Calculations on Si3N4 (space group P31c) (α-Si3N4-type structure, in shear on (0001) along [11-20], other stresses relaxed) with DFT (r2SCAN) (remark: this method missed its lab check; the indices depend on the axes' setting, which may be turned 180° about c from the usual one) yield a τ_ideal (true shear stress, first peak) of 46.6 GPa and a theoretical shear strength normalised by the shear modulus of 0.342.